Measurements on NbC (Fm-3m) find a band gap of 0 eV (NaCl type, a metal, no gap). We ran r2SCAN on rock-salt NbC in Fm-3m and found that its theoretical electronic band gap is 0.00 eV. Experiment gives AlAgO2 (β, cristobalite type) a band gap of 2.83 eV. When 2H-AlAgO$_2$ is calculated with an optimally tuned hybrid with spin-orbit coupling, the theoretical electronic band gap is 3.60 eV. We ran r2SCAN on PrCuAl3 in I4mm (remark: 4f levels left out) and found that its theoretical electronic band gap is 0.00 eV. Experimentally, ZnO (P63mc) has a band gap of 3.3 eV (adamantine, 300 K). We ran HSE06 on B4 ZnO and found that its theoretical electronic band gap is 2.53 eV. We ran r2SCAN on CaBa$_2$O$_3$ in P$\bar{3}$m1, no. 164 and found that its theoretical electronic band gap is 2.71 eV. We ran HSE06 on MgZnS2 in Pna21 and found that its theoretical electronic band gap is 4.03 eV. When GaN (F-43m) is measured, the band gap is 3.23 eV (zincblende, 298 K). We ran HSE06 on zinc-blende GaN and found that its theoretical electronic band gap is 3.05 eV. We ran r2SCAN on AlWGe in P3$_2$12, no. 153 and found that its theoretical electronic band gap is 0.00 eV.